First-principles data

[SevenNet-l3i5+D3(BJ) (machine-learned potential)] In2Ga2Se3Te (space group P3m1), neutral Te vacancy (site 1 of 2), 48-atom simulation cell, with respect to the elemental phases: defect formation enthalpy ΔH_f = 1.9 eV
[HSE06] KCu2BiCl6 (space group P-1), neutral Cl vacancy, 30-atom simulation cell, with respect to the elemental phases (remark: doubtful: it includes the strain energy of another functional's geometry): defect formation enthalpy ΔH_f = 2.7 eV
[r²SCAN+SOC] TaNb2WC3 (space group R3m), neutral W-on-Ta antisite, 28-atom simulation cell, with respect to the elemental phases (remark: doubtful: it includes the strain energy of another functional's geometry): defect formation enthalpy ΔH_f = 0.9 eV
[HSE06] In3Ga2As4Sb (space group Cm), neutral F interstitial defect, 30-atom simulation cell, with respect to the elemental phases (remark: doubtful: it includes the strain energy of another functional's geometry): defect formation enthalpy ΔH_f = -1.1 eV